Computed values

gaseous SiMe(vinyl)⁻, doublet, anion of: methyl(vinyl)silicon by ωB97X-D3(BJ) => Hirshfeld atomic charge of Si -0.30 e, total Hirshfeld charge of the methyl group -0.27 e, Hirshfeld (stockholder) charge on the ethenyl ligand -0.43 e, Hirshfeld spin on Si 0.65, spin population on the CH₃ ligand from Hirshfeld analysis 0.07, vinyl Hirshfeld spin population 0.28
Mg₃TiNi₂ in Fd3̄m, no. 227, r2SCAN lattice parameters and atomic positions by DFT (r2SCAN) => specific Sharvin conductance, (001) plane 0.324 ×10¹⁵ S/m², specific Sharvin conductance, (110) plane 0.329 ×10¹⁵ S/m², specific Sharvin conductance, (111) plane 0.337 ×10¹⁵ S/m²
F on O's site in amorphous InGaZnO4 of low density (5.53 g/cm³), at an O site originally bonded to Zn at 1.98 Å, In at 2.15 Å, In at 2.40 Å, In at 2.40 Å, Fermi level at the conduction band minimum, against ½F2 and ½O2 by HISS (remark: a learned potential made the glass; not checked against measurements; one site in one model) => formation energy at charge +1 -1.49 eV, formation energy at charge -1 -0.50 eV
Cu_i in amorphous Al₂SiO₅, q = 0, average of the lowest-energy sites of the cells by DFT (r2SCAN) (remark: this method missed its lab check; a learned potential made the glass) => shortest interatomic distance from Cu 1.95 Å
oxygen vacancy near the a-HfO₂/a-InGa₃Zn₂O₈ interface, d = 5.0 Å from interface 2 into a-InGa₃Zn₂O₈, first shell 2 Ga / 1 In by HISS (remark: one site in one model; one charge is only metastable; the glass itself may hold the carrier; a nearby site is lower; a lower state of another sort isn't counted; includes a wider rearrangement of the stack; not converged with the cell's size; a lower structure may be missing; the same calculation in HSE06 missed its lab check) => trap energy E_T − E_V for the +2/0 transition, with respect to the a-InGa₃Zn₂O₈ valence band 3.90 eV
aqueous-phase scission of the gallium–phosphorus bond in Ga(OH)₂(H₂O)-PH₂ (a molecular model for GaP) by HF, 2 additional explicit waters, etchant concentration 1 mol/L, via initial coordination of the entering group to the metal by DLPNO-CCSD(T)/CBS//B3LYP-D4 plus ωB97M-V/SMD solvation (remark: this method missed its lab check; the change with temperature is unreliable; the metal has fewer neighbors than in many solids, so may react far more easily than its film; the metal may hold too few waters; ωB97M-V's barriers on metals are below measured ones) => log₁₀(k_TST/s⁻¹) per bond (80 °C, [etchant] = 1 M) 2.1
homonuclear pair of neutral bromine atoms in isolation, lowest-energy electronic state found by scalar-relativistic r2SCAN => energy of the highest occupied orbital at an internuclear distance of 2.2 Å -6.97 eV
clean (110) surface of molybdenum, reaction [C5H7O2]* + Ru(tmm)(CO)3 → [C5H7O2]Ru(tmm)(CO)2* + CO (Ru(tmm)(CO)3 = tricarbonyl(trimethylenemethane)ruthenium) at a full inhibitor layer of acetylacetone (enol) (bound by Hacac → C5H7O2* + ½ H2; 3.3 per nm²), 1.54 nm² surface unit cell, gas-phase pressure of 10 Pa by transition-state theory on rev-vdW-DF2//r2SCAN+rVV10 (remark: not checked against measurements; a higher saddle may lie on the way; an unconfirmed saddle; with estimated vibrations) => common logarithm of the forward reaction rate coefficient (per second, from the adsorbed state) at 250 °C -16.0
W adatom on a freestanding 2H-MoSe₂ monolayer by r2SCAN+rVV10 (remark: the same atoms are lower as another defect; not checked against measurements) => binding energy of the free neutral atom to the sheet (positive if bound) 2.45 eV
reaction Cu(dmap)2* → Cu(dmap)* + dmap* on Al-terminated θ-CuAl2(001) precovered with 15.9 Al per nm², 1.83 nm² cell, dmap: 1-dimethylamino-2-propoxide by harmonic transition-state theory on RPBE//rev-vdW-DF2 (remark: an adsorbed state may be short-lived; the surface itself rearranges; may be too fast, as any rise to the separated fragments isn't counted) => log10 of the forward rate constant in s⁻¹ at 200 °C 8.0, log10 of the forward rate constant in s⁻¹ at 300 °C 8.6, log10 of the forward rate constant in s⁻¹ at 400 °C 9.0
beta-Ga2O3 in C2/m, As on O's site, on the O site with 3 Ga neighbours at a mean 1.91 Å, net spin 1 μB at charge 0 and 0 μB at charge -1 by DFT (r2SCAN) (remark: one charge is never the lowest (negative U); such values missed their lab check) => relaxation energy in charge state 0, from the equilibrium geometry of charge state -1 0.95 eV, Huang–Rhys factor in charge state 0, starting from the geometry of charge state -1 33, effective phonon energy at charge 0, 0/-1 configuration coordinate 22 meV, relaxation energy in charge state -1, from the equilibrium geometry of charge state 0 1.01 eV, Huang–Rhys factor in charge state -1, starting from the geometry of charge state 0 32, effective phonon energy at charge -1, 0/-1 configuration coordinate 25 meV
clean (0001) surface of ruthenium, reaction MoO2Cl2 → MoOCl2* + O* at a full inhibitor layer of 3-hexyne (bound by hexyne → C6H9* + ½ H2; 3.2 per nm²), slab cell with a surface area of 1.57 nm² by r2SCAN+rVV10 (remark: not checked against measurements; the inhibitors move aside, over an unknown barrier) => reaction energy with the products still adsorbed, referenced to the separated reactants -0.93 eV
reaction MoF* → Mo* + F* on Mo/Si-terminated tetragonal MoSi2(110) by harmonic transition-state theory on rev-vdW-DF2 (remark: this method missed its lab check on barriers) => log10 of the forward rate constant in s⁻¹ at 200 °C 2.1, log10 of the forward rate constant in s⁻¹ at 300 °C 3.9, log10 of the forward rate constant in s⁻¹ at 400 °C 5.2, log10 of the site-normalized backward rate constant in s⁻¹ at unit coverages, 300 °C 11.2
Si in place of one Rh atom 0.8 Å below the Si-terminated MnP-type RhSi(011) surface, axes b < a < c by rev-vdW-DF2 (remark: this method missed its lab check on pure metals; metastable, as a structure with a displaced host atom lies lower; reference state: a whole plane shifted sideways, so it may depend on the slab's size) => solute segregation energy (zero at the corresponding site 3.3 Å deep, negative where this site is more stable) -0.53 eV
a-Al₂O₃ with a surface OH coverage of 7.2 per nm², reaction O-[C3H9Si]* + Mo(NMe2)4 → O-Mo(NMe2)3* + [C3H9Si]NMe2 (Mo(NMe2)4 = tetrakis(dimethylamido)molybdenum) at a full inhibitor layer of (dimethylamino)trimethylsilane (bound by SiMe3(NMe2) + H* → SiC3H9* + C2H7N; 2.7 per nm²), less one molecule per cell,, slab cell with a surface area of 1.11 nm² by rev-vdW-DF2//r2SCAN+rVV10 (remark: not checked against measurements; an unconfirmed saddle; one patch of a glass that a learned potential made; the slab has a lower form) => apparent activation energy relative to the separated reactants 1.32 eV, activation barrier relative to the adsorbed state 2.09 eV
Al self-diffusion along the Σ5 (001) twist grain boundary in fcc Al by DFT-PBEsol (remark: the same calculation in r2SCAN missed its lab check) => formation energy of an Al vacancy, E_f^vac 0.50 eV, E^f_SIA (Al) 0.98 eV
Si(001)-2x1:H, reaction SiH4(g) + H* → SiH3* + H2(g) (exchange with a surface group; the molecule's Si atom gives one of its own H atoms to the leaving group, and takes the surface's) at a surface Si atom, lateral cell area of 2.36 nm² by ωB97M-V//r2SCAN+rVV10 (remark: not checked against measurements) => binding energy before reaction (negative if bound) -0.27 eV, energy of the separated products relative to the separated reactants -0.09 eV, energy of reaction from isolated reactants to adsorbed products, before any product desorbs -0.14 eV, energy cost of desorbing the gaseous product from the surface 0.05 eV
HfI₄ + SiH₃ → HfI₃ + SiH₃I (abstraction, gas phase) by ωB97X-D3(BJ) => first reactant's reacting Hf–I bond length 2.64 Å, MBO(Hf–I) for the reacting bond in the first reactant 1.26, q_Hirshfeld(Hf) in the first reactant 0.39 e
bixbyite Sc₂O₃, point defect F(O), lowest-energy configuration for each charge state by DFT (r2SCAN) (remark: not checked against measurements) => relaxation volume ΔV_rel of the -1 charge state, Fermi energy at the valence band edge 6.8 Å^3, relaxation volume of the defect with charge -1, electron chemical potential at the CBM 5.5 Å^3, lower bound over defect orientations of the formation energy change per unit tensile biaxial strain in the (001) plane, charge -1, Fermi level at VBM -95 meV/%, largest (most positive) strain derivative of the formation energy among defect orientations, (001) biaxial tension, charge state -1, Fermi level at the valence band maximum -78 meV/%, minimum ∂E_form/∂ε over orientations, uniaxial tension along [110] with lateral relaxation, charge state -1, Fermi level at E_v -52 meV/%, max ∂E_form/∂ε for [110] uniaxial stress, tension positive, maximum taken over orientations, charge state q = -1, ε_F = VBM -11 meV/%
w-GaN:Lu with Lu at 16.7% of cation sites, (0001) film, +1% biaxial strain, one Ga₄₀Lu₈N₄₈ SQS by r2SCAN+rVV10 => Q_Bader(Ga), mean 1.64 e, Q_Bader(Lu), mean 1.96 e, Q_Bader(N), mean -1.70 e
C2H2 adsorbed on bare W(110), coverage 0.88 per nm², intact by rev-vdW-DF2 => shortest bond from adsorbate C to surface W 2.15 Å
subsurface interstitial N under the Ni/Si-terminated NiSi(111) surface, axes b < a < c, the most weakly bound atom of an adsorbed layer of 5.2 N atoms/nm² (4 per cell), with the others left on the surface, most stable site 2.15 to 4.3 Å deep by BEEF-vdW on rescaled rev-vdW-DF2 geometries (remark: the same calculation in rev-vdW-DF2 missed its lab check on pure metals; the layer reconstructs the surface, and other reconstructions may be lower) => E − E(N on surface) 2.30 eV
bond-breaking step that turns adsorbed CH₃NH into adsorbed CH₃N plus hydrogen adatom on Al/Sc-terminated Al₃Sc(111) by rev-vdW-DF2 (remark: this method missed its lab check) => E_a from the adsorbed reactant 0.79 eV
unsupported (001) nanosheet comprising 6 cationic layers of orthorhombic Pbcn-Hf₀.₅Zr₀.₅O₂, indexing cell: 5.0 × 5.7 × 5.2 Å, cation order: alternating Hf/Zr planes, H₂O coverage: 1 per 28 Å² cell on each face by HSE06 on r2SCAN+rVV10 geometries (remark: not checked against measurements; sensitive to the arrangement of H) => absolute vacuum-level difference between the two surfaces 0.01 eV, change in ionization potential relative to the bare film (from the bulk VBM, averaged over both surfaces) -0.85 eV